r2SCAN on r2SCAN+rVV10 geometries predicts that a surface O atom (bonded to H and Ga, and to Hf of the adsorbate; 0.9 Å below the adsorbate-free surface's top heavy atom) beside intact adsorbed Hf(NEtMe)4 on OH-terminated amorphous InGaZnO$_{4}$ (6.9 OH nm⁻²) (adsorbate coverage of 0.43 per nm²) (remark: one small patch, and a learned potential made the glass; the surface is metastable, as it has a lower form; at best metastable, as a reacted form is lower) has a Bader charge of O (ground state) of -1.35 e and a Bader charge of O (with the core hole, counting its charge) of -0.84 e.